First-principles data

PbPtSeTe in R3m by DFT (LDA) -> calculated energy band gap 0.00 eV
hexagonal diamond elemental silicon, +1% biaxial strain in the (0001) plane by PW91 -> ΔE vs. the undeformed cell 2.799 meV per atom, direction-averaged in-plane stress σip (positive for tension) 2.117 GPa
Zr2NbCN2 in P3m1 by DFT-r2SCAN -> B0 267 GPa
AlB2N2P in I-4m2, +2.4% biaxial strain in the (001) plane, other dimensions held by DFT-PBE -> conduction-band effective mass 0.38 mₑ